Compound & Case & Functional & Remark & Algebraically smallest eigenvalue of P$_{ij}$, the elastic dipole tensor, in the 0 charge state (positive if the crystal expands) [eV] & Intermediate eigenvalue of the elastic dipole tensor in charge state 0 (positive for lattice expansion) [eV] & Largest principal value of the elastic dipole tensor in charge state 0 (positive for lattice expansion) [eV] \\
\hline
zincblende GaP & complex formed by a Si-for-Ga substitution and a Te-for-P substitution, lowest formation energy configuration for each q & DD-r²SCAN & not checked against measurements & 5.7 & 5.7 & 10.2 \\